First-principles data

## tantalum niobium carbide (Ta2Nb4C3) in C2/m, C2/m ordering, 39% unlike pairs
WC results
density of states within about 0.2 eV of the Fermi energy: 0.328 states/eV per atom

## TaWCo4 intermetallic in F-43m, collinear AFM, moments changing sign from one (001) plane to the next
DFT-PBE results
volume per atom: 12.4 Å^3/atom